[DFT (r2SCAN)] SnPtHo in P-62m, No. 189: mean coefficient of linear thermal expansion at 1000 K = 11.3 ×10⁻⁶ K⁻¹, mean coefficient of linear thermal expansion at 1300 K = 11.4 ×10⁻⁶ K⁻¹
[DFT (r2SCAN)] Ca2GeB2O7 in P-421m, No. 113: Raman shift Δν̃ of the most intense peak = 827 1/cm, strongest Raman peak area as % of total spectral area = 40, scattering efficiency of the most intense Raman band = 51 ×10⁻⁹ per cm per sr, total Raman scattering efficiency = 130 ×10⁻⁹ per cm per sr, mean ε∞ = 3.12
[r2SCAN + SOC] BiSr3NaO6 in R-3c, No. 167, valence-band holes: S (600 K, doping 1e+18 cm⁻³) = 803 μV K⁻¹, S (600 K, doping 1e+19 cm⁻³) = 605 μV K⁻¹, S (600 K, doping 1e+20 cm⁻³) = 407 μV K⁻¹, S (600 K, doping 1e+21 cm⁻³) = 212 μV K⁻¹
[HSE06 + SOC] chalcopyrite GaCuTe2, valence-band holes: maximum PF/τ at 300 K = 4.9 ×10¹⁰ W/(m K² s), maximum PF/τ at 600 K = 15 ×10¹⁰ W/(m K² s), maximum PF/τ at 900 K = 32 ×10¹⁰ W/(m K² s)
[r2SCAN + SOC] RhScZnO4 in Imma, No. 74, electrons as charge carriers: S (600 K, doping 1e+18 cm⁻³) = -529 μV K⁻¹, S (600 K, doping 1e+19 cm⁻³) = -334 μV K⁻¹, S (600 K, doping 1e+20 cm⁻³) = -161 μV K⁻¹, S (600 K, doping 1e+21 cm⁻³) = -98 μV K⁻¹
[r2SCAN + SOC] ordered SnSe1.5S0.5 in P-1, No. 2, valence-band holes (remark: The undoped crystal's own electrons and holes change the coefficient by 10 μV/K or more up to 10¹⁸ per cm³ at 600 K and up to 10¹⁹ at 900 K, and the second set's often at heavier doping and lower temperature too. Those values, of which some even have their sign reversed, hang on the gap, and on giving electrons and holes the same relaxation time. r2SCAN usually makes a gap too narrow. HSE06 gives these bands a gap of 1.06 eV): maximum PF/τ at 300 K = 35 ×10¹⁰ W/(m K² s), maximum PF/τ at 600 K = 49 ×10¹⁰ W/(m K² s), maximum PF/τ at 900 K = 58 ×10¹⁰ W/(m K² s)
[DFT (r2SCAN)] SmSF in P4/nmm, No. 129, at 600 K: 50% thermal conductivity accumulation frequency at 100 nm grain size = 77 1/cm, 90% thermal conductivity accumulation frequency at 100 nm grain size = 230 1/cm
[DFT (r2SCAN)] MgAl2O4 in P3m1: highest longitudinal piezoelectric constant e = 0.14 C/m2, maximum d33 over all directions = 0.5 pC/N, largest shear piezoelectric modulus d = 0.8 pC/N, magnitude of the hydrostatic piezoelectric coefficient dh = 0.1 pC/N, maximum longitudinal g coefficient = 6.3 mV m/N, maximum k_t² = 0.1 %